[CCSD(T)//ωB97X-D3(BJ)] gas-phase dissociative electron attachment e⁻ + AlMe(tBu) → Al(tBu) + CH3⁻ (remark: not checked against measurements): reaction threshold energy from thermochemistry at 0 K = 1.81 eV
[transition-state theory on rev-vdW-DF2//r2SCAN+rVV10 (no better than guessing on published processes)] pristine Ru(0001) compared to β-Si3N4(0001) bearing OH (6.0 nm⁻²) and NH (6.0 nm⁻²), initial uptake of tricarbonyl(2,3-dimethylbutadiene)ruthenium with no inhibitor, p_precursor = 10 Pa (remark: this method missed its lab check on sticking probabilities; first steps on ideal surfaces, not a film's selectivity; the limits are for a further step that takes 1 s or no time; the slab has a lower form; this approach missed its lab check on selectivity; uptake on Ru(0001) may be too high): lower limit of log10 of the uptake rate on Ru(0001) over that on hydroxylated Si3N4 at 150 °C = 14.7, lower limit of log10 of the uptake rate on Ru(0001) over that on hydroxylated Si3N4 at 250 °C = 13.0, lower limit of log10 of the uptake rate on Ru(0001) over that on hydroxylated Si3N4 at 350 °C = 11.8, upper bound of log10 of the Ru(0001)-to-hydroxylated-Si3N4 uptake-rate ratio at 150 °C = 17.2, upper bound of log10 of the Ru(0001)-to-hydroxylated-Si3N4 uptake-rate ratio at 250 °C = 15.6, upper bound of log10 of the Ru(0001)-to-hydroxylated-Si3N4 uptake-rate ratio at 350 °C = 13.9
[transition-state theory on optB88-vdW//r2SCAN+rVV10 (no better than guessing on published processes)] bare Ru(0001) versus amorphous SiO2 with 4.1 OH per nm², initial uptake of tricarbonyl(2,3-dimethylbutadiene)ruthenium after the inhibitor acetic acid (100 Pa; a layer with a one-molecule gap in each cell wherever it stays), precursor at 10 Pa (remark: r2SCAN+rVV10 missed its lab check on sticking probabilities; first steps on ideal surfaces, not a film's selectivity; one patch of a glass that a learned potential made; the slab has a lower form; this approach missed its lab check on selectivity; uptake on Ru(0001) is rough; uptake on SiO2 may be too high): lg of the substrate-to-substrate uptake rate ratio, Ru(0001) divided by SiO2, T = 150 °C = -14.9
[r2SCAN on HSE06 geometries] beta-Si3N4 (P63/m), interstitial Ti, charge +1, spin 3/2, about S6 symmetry, nucleus: Si with 4 N at 1.73 to 1.74 Å, 5.75 Å from the atom with the most spin, mean of 6 alike: site spin magnetisation (Voronoi-cell integration) = 0.001 electrons
[PBEsol at r2SCAN's lattice] α-Al2O3 (R-3c), F on O's site next to interstitial H, charge 0, C1 symmetry, local vibrational mode: the 2nd highest of 3: harmonic frequency calculated in the 80-atom host supercell with one k-point = 1306 cm^-1
[rev-vdW-DF2] reaction Ru(C6H6)* → Ru(cyclo[CCHCHCHCHCH])* + H* on Ru(10-11): C–H distance in the transition state, breaking bond = 1.58 Å, magnitude of the TS imaginary frequency with the slab atoms held fixed = 972 cm^-1, Bader charge on the adsorbate in the transition state (net) = -0.43 e, E_ZPE(TS) − E_ZPE(IS) = -0.14 eV
[rev-vdW-DF2 with HSE06 band edges] zinc blende GaAs, C_{As}, Δμi = 0 for all elements, relative to the elemental phases (remark: not checked against measurements): formation energy with the Fermi level at midgap = 2.02 eV, thermodynamically stable charge state at EF = E_VBM + Eg/2 = -1 e
[DFT-HSE06] cubic AlSb, Cr_{Al}, Δμi = 0 for all elements, relative to the elemental phases (remark: a hybrid suits this metal reservoir poorly; not checked against measurements): formation energy with the Fermi level at midgap = 1.37 eV, thermodynamically stable charge state at EF = E_VBM + Eg/2 = -1 e, defect formation energy ΔHD,q (q = +1, EF = EV) = 1.66 eV, defect formation energy ΔHD,q (q = 0, EF = EV) = 1.70 eV, defect formation energy ΔHD,q (q = -1, EF = EV) = 2.25 eV, defect formation energy ΔHD,q (q = -2, EF = EV) = 3.62 eV